Simulation summary

crystal; symmetry; case; observed; method; remark; result
HfSiO4; P2; -; -; r²SCAN; doubtful; m_h* (harmonic average over directions) 3.027 mₑ
Ca₃HfTi₂O₉; P3̄m1; -; -; mBJ; -; m_h* (harmonic average over directions) 1.549 mₑ
TaVO₅; P2₁/m; applied [100]–[010] shear of +3.6%; -; PBE+D3(BJ); doubtful: the cells may differ in a second way, such as a distortion that only some of them made, so their differences needn't come from the stated change; "m_h* (harmonic average over directions) 2.521 mₑ; strain energy 2.853 meV per atom; shear stress 2.231 GPa"
InBPSb; R3m; -; -; PBE; -; "m_h* (harmonic average over directions) 0.129 mₑ; Voigt–Reuss–Hill shear modulus 44.37 GPa; Young's modulus E in the Hill approximation 109.6 GPa; c11 130.8 GPa; c12 35.24 GPa"
Sr₂HfPbO₆; Fm3̄m; -; -; r²SCAN; doubtful; m_h* (harmonic average over directions) 1.278 mₑ
YNbO₄; P4̄m2; -; -; revPBE; -; m_h* (harmonic average over directions) 1.357 mₑ
CuBr; Fm3̄m; -; CuBr (F-43m): hole mass = 1.4 m_e (from emission band temperature shift, exciton-electron collision emission); GFN1-xTB (tight binding); doubtful; m_h* (harmonic average over directions) 1.700 mₑ
ScNaF4; R-3m; +1.6% uniaxial strain along [0001]; -; PBE; doubtful; m_h* (harmonic average over directions) 2.946 mₑ